Simulation summary

With r2SCAN+rVV10, we obtain for P6_3mc ZnO ((0001) film, biaxial in-plane strain of -3%) a mean Born effective charge of Zn (perpendicular to c) of 2.04 e, a mean Born effective charge of Zn (along c) of 2.18 e, a mean Born effective charge of O (perpendicular to c) of -2.04 e and a mean Born effective charge of O (along c) of -2.18 e.
With r2SCAN+rVV10, we obtain for Mg-doped wurtzite ZnO with Mg on 33.3% of cation sites ((0001) layer biaxially strained by -1%, one Zn32Mg16O48 quasirandom cell, no configurational averaging) a mean Born effective charge of Zn (perpendicular to c) of 2.00 e, a mean Born effective charge of Zn (along c) of 2.07 e, a mean Born effective charge of Mg (perpendicular to c) of 1.89 e, a mean Born effective charge of Mg (along c) of 1.95 e, a mean Born effective charge of O (perpendicular to c) of -1.96 e and a mean Born effective charge of O (along c) of -2.03 e.
With r2SCAN+rVV10, we obtain for wurtzite ZnO doped with Ga (4.17% of cation sites), charge-compensated by cation vacancies (2.08% of cation sites) (zero stress, one Zn45Ga2O48 special quasirandom structure (SQS)) a mean Born effective charge of Zn (perpendicular to c) of 2.08 e, a mean Born effective charge of Zn (along c) of 2.13 e, a mean Born effective charge of Ga (perpendicular to c) of 2.76 e, a mean Born effective charge of Ga (along c) of 2.83 e, a mean Born effective charge of O (perpendicular to c) of -2.07 e and a mean Born effective charge of O (along c) of -2.11 e.
With r2SCAN+rVV10, we obtain for wurtzite ZnO with Si on 2.08% of the cation sites and compensating vacancies on 2.08% of the cation sites (stress-free, one quasi-random Zn46SiO48 cell) a mean Born effective charge of Zn (perpendicular to c) of 2.08 e, a mean Born effective charge of Zn (along c) of 2.13 e, a mean Born effective charge of Si (perpendicular to c) of 3.17 e, a mean Born effective charge of Si (along c) of 3.44 e, a mean Born effective charge of O (perpendicular to c) of -2.06 e and a mean Born effective charge of O (along c) of -2.11 e.
Calculations on Cd-doped wurtzite ZnO with Cd on 33.3% of cation sites (zero stress, one Zn32Cd16O48 special quasirandom structure (SQS)) with r2SCAN+rVV10 yield a mean Born effective charge of Zn (perpendicular to c) of 2.16 e, a mean Born effective charge of Zn (along c) of 2.18 e, a mean Born effective charge of Cd (perpendicular to c) of 2.24 e, a mean Born effective charge of Cd (along c) of 2.28 e, a mean Born effective charge of O (perpendicular to c) of -2.19 e and a mean Born effective charge of O (along c) of -2.21 e.
With r2SCAN+rVV10, we obtain for Be-doped wurtzite ZnO with Be on 25% of cation sites ((0001) layer biaxially strained by -1%, one Zn36Be12O48 quasirandom cell, no configurational averaging) a mean Born effective charge of Zn (perpendicular to c) of 2.02 e, a mean Born effective charge of Zn (along c) of 2.11 e, a mean Born effective charge of Be (perpendicular to c) of 1.93 e, a mean Born effective charge of Be (along c) of 1.96 e, a mean Born effective charge of O (perpendicular to c) of -2.00 e and a mean Born effective charge of O (along c) of -2.07 e.
Calculations on ZrO2 (polar orthorhombic Pca2₁) doped with Zn on 3.12% of the cation sublattice and charge-balanced by vacancies on 1.56% of O sites ((001) layer biaxially strained by 0%, one Zr31ZnO63 quasirandom cell, no configurational averaging) with r2SCAN+rVV10 yield a mean Born effective charge of Zn of 2.42 e, a mean Born effective charge of Zr of 5.35 e and a mean Born effective charge of O of -2.67 e.
Calculations on wurtzite ZnO with a Mg cation site fraction of 50% and every dopant column along c fully occupied (Zn24Mg24O48 periodic cell, no epitaxial constraint, relaxed lattice) with r2SCAN+rVV10 yield a mean Born effective charge of Zn (perpendicular to c) of 1.98 e, a mean Born effective charge of Zn (along c) of 2.04 e, a mean Born effective charge of Mg (perpendicular to c) of 1.87 e, a mean Born effective charge of Mg (along c) of 1.92 e, a mean Born effective charge of O (perpendicular to c) of -1.92 e and a mean Born effective charge of O (along c) of -1.98 e.
With r2SCAN+rVV10, we obtain for wurtzite ZnO with Ca on 33.3% of the cation sites (stress-free, one quasi-random Zn32Ca16O48 cell) a mean Born effective charge of Zn (perpendicular to c) of 2.04 e, a mean Born effective charge of Zn (along c) of 2.02 e, a mean Born effective charge of Ca (perpendicular to c) of 2.23 e, a mean Born effective charge of Ca (along c) of 2.34 e, a mean Born effective charge of O (perpendicular to c) of -2.10 e and a mean Born effective charge of O (along c) of -2.12 e.
With r2SCAN+rVV10, we obtain for Hf0.5Zr0.5O2 (polar orthorhombic Pca2₁) doped with Zn on 6.25% of the cation sublattice and charge-balanced by vacancies on 3.12% of O sites (zero stress, one Hf15Zr15Zn2O62 special quasirandom structure (SQS)) a mean Born effective charge of Zn of 2.43 e, a mean Born effective charge of Hf of 5.19 e, a mean Born effective charge of Zr of 5.30 e and a mean Born effective charge of O of -2.61 e.
Calculations on ZnO (wurtzite), Li content 4.17% and Ga content 4.17% of cation sites (zero stress, one Zn44Li2Ga2O48 special quasirandom structure (SQS)) with r2SCAN+rVV10 yield a mean Born effective charge of Zn (perpendicular to c) of 2.08 e, a mean Born effective charge of Zn (along c) of 2.12 e, a mean Born effective charge of Li (perpendicular to c) of 1.03 e, a mean Born effective charge of Li (along c) of 1.08 e, a mean Born effective charge of Ga (perpendicular to c) of 2.75 e and a mean Born effective charge of Ga (along c) of 2.80 e.
Calculations on wurtzite ZnO with a Mg cation site fraction of 25% and every dopant column along c fully occupied (Zn36Mg12O48 periodic cell, no epitaxial constraint, relaxed lattice) with r2SCAN+rVV10 yield a mean Born effective charge of Zn (perpendicular to c) of 2.03 e, a mean Born effective charge of Zn (along c) of 2.09 e, a mean Born effective charge of Mg (perpendicular to c) of 1.91 e, a mean Born effective charge of Mg (along c) of 1.94 e, a mean Born effective charge of O (perpendicular to c) of -2.00 e and a mean Born effective charge of O (along c) of -2.05 e.
With r2SCAN+rVV10, we obtain for Hf0.5Zr0.5O2 (polar orthorhombic Pca2₁) doped with Zn on 3.12% of the cation sublattice and charge-balanced by vacancies on 1.56% of O sites ((001) layer biaxially strained by 0%, one Zr16Hf15ZnO63 quasirandom cell, no configurational averaging) a mean Born effective charge of Zn of 2.40 e, a mean Born effective charge of Hf of 5.22 e, a mean Born effective charge of Zr of 5.30 e and a mean Born effective charge of O of -2.63 e.
Calculations on P42/nmc-phase Hf0.5Zr0.5O2 whose cation sites are 9.38% Zn and whose O sites are 4.69% vacant, the vacancies compensating the dopant (zero stress, one Zr15Hf14Zn3O61 special quasirandom structure (SQS)) with r2SCAN+rVV10 (remark: the tetragonal cell is distorted, and is tetragonal only on average) yield a mean Born effective charge of Zn of 2.36 e, a mean Born effective charge of Hf of 5.20 e, a mean Born effective charge of Zr of 5.28 e and a mean Born effective charge of O of -2.61 e.
With r2SCAN+rVV10, we obtain for polar orthorhombic (Pca21) ZrO2 with Zn on 3.12% of the cation sites and W on 3.12% of the cation sites (zero stress, one Zr30ZnWO64 special quasirandom structure (SQS)) a mean Born effective charge of Zn of 2.66 e, a mean Born effective charge of Zr of 5.38 e, a mean Born effective charge of W of 6.83 e and a mean Born effective charge of O of -2.67 e.